First-principles data

WC (space group P-6m2, hexagonal), vacancy-mediated migration of antimony, substitutional on the C site, paired with V_C by r2SCAN meta-GGA => Bader charge on Sb in the most stable configuration -0.26 e, μ(Sb) in the lowest-energy state 0 μ_B, defect-induced volume change upon relaxation, lowest-energy state 19.1 Å3, shortest Sb–W interatomic distance in the most stable configuration 2.42 Å, shortest Sb–C interatomic distance in the most stable configuration 2.96 Å